Simulation summary

At the PET-OMat-S (machine-learned potential) level, a neutral chromium-site vacancy in Cr₄TaSc (F4̄3m, No. 216) (24-atom host supercell, chemical potentials taken from the elemental phases) shows a formation enthalpy of 2.87 eV.